Q: What does rev-vdW-DF2//r²SCAN+rVV10 give for SiCl4 adsorbed on amorphous Ta2O5 with 4.7 OH per nm² (coverage 0.79 per nm², intact) (remark: not checked against measurements; one small patch, and a learned potential made the glass; the surface is metastable, as it has a lower form; at best metastable, as a reacted form is lower in r2SCAN+rVV10)?
A: The ΔE<sub>ads</sub> (negative means binding) is -0.53 eV.